Formula, Space group, Case, lab value, Theory, Remark, Calculated band gap [eV]
rhombohedral As₂Te₃, -, "sheet, number of layers: 1", "bulk As2Te3 (amorphous): optical gap 0.83 eV (298 K, Tauc gap)", HISS+SOC, -, 0.97
B19 PdTi, "Pmma, No. 51", "(100) slab, 11.3 Å thick film", -, DFT (PBEsol), -, 0.00
AlCo₂Si, "Fm-3m, No. 225", -, -, WC, -, 0.00
Si3C2Ge, Pmn21, "(100) surface, 9.3 Å film", -, HSE06 hybrid DFT, -, 0.68
BeCu, "Pm-3m, No. 221", -, -, r²SCAN+D4, -, 0.00
Al₂BP₃, "Imm2, No. 44", "(100) slab, 5.4 Å thick film", -, DFT-LDA, -, 0.23
L10 CoPt, "P4/mmm, No. 123", -, "CoPt (phase not stated): band gap 0 eV (metallic, no gap)", OFR2, -, 0.00
Ca2Ga3Al, Cm, "(010) surface, 9.0 Å film", -, HSEsol, -, 0.00
Al₃GaLi₄Pt₄Ti₄, "I4mm, No. 107", -, -, HSE06 hybrid DFT, -, 0.00
Heusler AlFe₂Mn, -, "(110) slab, 4.0 Å thick film", -, DFT (PBEsol), not the ground state, 0.00
F₆LuRb₃, "C2/m, No. 12", "(010) slab, 9.9 Å thick film", -, HSE06 hybrid DFT, -, 7.08
AgAl₄, "I4/mmm, No. 139", "(101) slab, 5.7 Å thick film", -, DFT (PBEsol), -, 0.00
CoNiPd, "C2/m, No. 12", "(001) slab, 10.1 Å thick film", -, r²SCAN+rVV10, -, 0.00
Al₂Ga₃N₂P₃, "Cm, No. 8", "(010) slab, 3.6 Å thick film", -, HSE06 hybrid DFT, -, 3.24
Au₂Cu, -, "(001) film, ~11 Å thick, outermost Au replaced by Ag", -, DFT-LDA, -, 0.00
AlIrMn₂, "F-43m, No. 216", "(110) slab, 8.3 Å thick film", -, HSE06 hybrid DFT, -, 0.00
GaReSi, "P4/nmm, No. 129", "(110) slab, 9.0 Å thick film", -, HSE06 hybrid DFT, -, 0.00
La₂RuZn₄, "P4/nmm, No. 129", -, -, optPBE-vdW, -, 0.00
IrNi4, I4/m, -, -, optPBE-vdW, -, 0.00
VIrGa, -, "(10-10) film, about 12 Å thick (on the ordered crystal's own axes), with In for the outermost Ga", -, HSE06 hybrid DFT, -, 0.00
Ge₂O₁₆Si₄SnZr, "Cm, No. 8", -, -, HSE06@PBE, -, 4.55
Cl₆MnSnTl₂, "R-3, No. 148", "(10-10) slab, 8.6 Å thick film", -, r2SCAN meta-GGA, not the ground state, 3.09
BaCaPt, "P4/nmm, No. 129", "(100) slab, 4.7 Å thick film", -, HSE06 hybrid DFT, -, 0.00
Ge₄SSe₂Te, "Pm, No. 6", "sheet, 2-layer", -, HSE06 hybrid DFT, -, 1.59